Pt₇Co₂ in P-31m / SevenNet-0 (machine-learned potential) (remark: without LO-TO splitting) / top optical phonon: 177 cm⁻¹